| compound | space group | system | theory | remark | top zone-centre optical mode [cm-1] |
|---|---|---|---|---|---|
| orthorhombic intermetallic TaW3 | Immm, orthorhombic | -1% (001) biaxial strain | PBEsol | without LO-TO splitting | 225 |
| rhombohedral cadmium gallium bismuth telluride (CdGa4Bi4Te) | R3m, rhombohedral | (11-20) plane strained biaxially by +3%, remaining dimensions unchanged | r2SCAN | without LO-TO splitting | 174 |